DFT results

Q: What does DFT-r2SCAN give for a half-Heusler LiMgAs(1 1 0) slab (film thickness 11.0 Å)?
A: The ionization potential is 4.77 eV.